Hg3CrO2F6 in C2/m / r²SCAN+U+rVV10 / electron mass (at 20° from the normal to the bc plane): 25 m_e / electron mass (along b): 28 m_e
C6H8O4Zn in P-1 / r²SCAN+rVV10 / electron mass (at 19° from [1−1−1]): 2.4 m_e / electron mass (at 17° from [01−1]): 6.7 m_e / electron mass (at 33° from [111]): 11 m_e
LiTl₂PaTe₄ in P2/m / r²SCAN+rVV10 / electron mass (at 3° from [101]): 3.7 m_e / electron mass (along b): 5.1 m_e / electron mass (at 11° from [10−1]): 24 m_e
C30H36Br2N2O4 in P-1 / r²SCAN+rVV10 / electron mass (at 5° from b): 1.8 m_e / electron mass (at 5° from a): 42 m_e
CaAsO₃ in P1̄ / DFT-r2SCAN / electron mass (at 7° from [1−10]): 1.4 m_e / electron mass (at 13° from c): 2.6 m_e / electron mass (at 18° from [110]): 5.2 m_e
KTl₃Br₆ in P2₁/c / r²SCAN+rVV10 / electron mass (at 15° from c): 7.9 m_e / electron mass (at 15° from the normal to the bc plane): 11 m_e / electron mass (along b): 13 m_e
C₁₂H₂₀OS₄ in P1̄ / r²SCAN+rVV10 / electron mass (at 5° from [011]): 1.9 m_e / electron mass (at 10° from [01−1]): 3.6 m_e
NaAgMgBr₄ in Imma / r²SCAN+rVV10 / electron mass (along b): 0.27 m_e / electron mass (along c): 0.30 m_e / electron mass (along a): 0.33 m_e
C₁₆H₁₈ClN₃O₂ in P1̄ / r²SCAN+rVV10 / electron mass (at 2° from a): 17 m_e
Ba₂GeTe₃ in C2/c / r²SCAN+rVV10 / electron mass (at 11° from the normal to the ab plane): 0.39 m_e / electron mass (along b): 0.61 m_e / electron mass (at 11° from a): 0.86 m_e
K2NaPbF8 in P2/m / DFT-r2SCAN / electron mass (along c): 4.5 m_e
Na₂MgThTe₄ in P2/m / r²SCAN+rVV10 / electron mass (along b): 0.46 m_e / electron mass (along [101]): 0.52 m_e / electron mass (at 2° from [10−1]): 12 m_e
Ra₂UO₃N in Immm / DFT-r2SCAN / electron mass (along b): 0.87 m_e / electron mass (along a): 0.94 m_e / electron mass (along c): 1.1 m_e
KCuZrF₇ in Cmcm / DFT-r2SCAN / electron mass (along c): 3.5 m_e
BaZnOS in Pca2₁ / DFT-r2SCAN / electron mass (along b): 0.23 m_e / electron mass (along c): 0.35 m_e / electron mass (along a): 0.40 m_e
ErYO₂Br₂ in P4mm / r²SCAN+rVV10 / electron mass (in the ab plane): 0.46 m_e / electron mass (along c): 1.1 m_e